{"compound": "low-density amorphous InGaZnO₄ (5.53 g/cm³)", "system": "nearest metal to an H on metal at an O vacancy holding one H (charge +1)", "method": "r2SCAN meta-GGA", "remark": "such values missed their lab check; a learned potential made the glass; some sites include a lasting rearrangement of the glass", "size of the quadrupole coupling C_Q of ⁶⁷Zn (mean over 4 sites where that is Zn) [MHz]": 21.4, "size of the quadrupole coupling C_Q of ⁶⁷Zn (lowest of 4 sites where that is Zn) [MHz]": 19.2, "size of the quadrupole coupling C_Q of ⁶⁷Zn (highest of 4 sites where that is Zn) [MHz]": 26.5, "scatter (1σ) of the size of the quadrupole coupling C_Q of ⁶⁷Zn (over 4 sites where that is Zn) [MHz]": 3.5, "size of the quadrupole coupling C_Q of ⁷¹Ga (mean over 14 sites where that is Ga) [MHz]": 17.5, "size of the quadrupole coupling C_Q of ⁷¹Ga (lowest of 14 sites where that is Ga) [MHz]": 9.2}